- Mn3Fe3Ga2 (Pmmm), (112) surface, ending in Mn3Fe3Ga2 over Mn3Fe3Ga2: DFT-r2SCAN WF 4.55 eV
- Ba4Sn2O (P21/m), (001) surface, ending in Ba over Ba and SnO: DFT-r2SCAN WF 2.06 eV
- Sc5Se7 (C2/m), (101) surface, ending in Se over Se, Se and Sc: DFT-r2SCAN WF 4.35 eV
- AuCu3-type Sn₃Yb(100) surface, terminated by a half-occupied layer of Sn over YbSn: DFT-r2SCAN WF 4.33 eV
- HfN₅Zr₅(201̄) surface (C2/m), terminated by Zr₃N₂ over HfZr₂N₃: DFT-r2SCAN WF 2.84 eV
- CrMg₆O₈V(101) surface (P4/mmm), terminated by MgVO₂ over Mg₂O₂: DFT-r2SCAN WF 2.70 eV
- GeP₂Ru₃Sc₃(0001) surface (P6̄2m), terminated by Sc₃Ge over Ru₃P₂: DFT-r2SCAN WF 3.84 eV
- N₅Sc₄Ti(001) surface (I4/mmm), terminated by ScN over TiN: DFT-r2SCAN WF 2.12 eV
- AuRuSc₂(100) surface (P4/mmm), terminated by a half-occupied layer of Sc over RuAu: DFT-r2SCAN WF 3.16 eV
- AsLa₂O₂PPd₂(100) surface (P4mm), terminated by LaPdPO over LaPdAsO: DFT-r2SCAN WF 3.58 eV
- As₂BaFeNi(101) surface (I4̄m2), terminated by a half-occupied layer of Ba over Fe: DFT-r2SCAN WF 2.60 eV
- CrAu4 (I4/m), (101) surface, ending in Au over Au and Cr: DFT-r2SCAN WF 4.92 eV
- N₄TiW₃(111) surface (Pm3̄m), terminated by 3 N (out of 4 N) over TiW₃: DFT-r2SCAN WF 4.42 eV
- CsCl-type CuSc(111) surface, terminated by Cu over Sc: DFT-r2SCAN WF 3.51 eV
- Hf2Ta2Al3 (P6/mmm), (0001) surface, ending in Ta over 2 Hf: DFT-r2SCAN WF 3.93 eV
- Co₂Y₃(100) surface (Pnnm), terminated by Y over Co: DFT-r2SCAN WF 2.57 eV